Simulation summary

According to PBEsol, Sm6O6TeS2 (#162) has a unit-cell parameter a of 6.722 angstrom, a lattice parameter c of 6.860 angstrom, a crystallographic density D_x of 7.361 g/cm^3 and an avg. NN distance r_NN of 2.408 angstrom.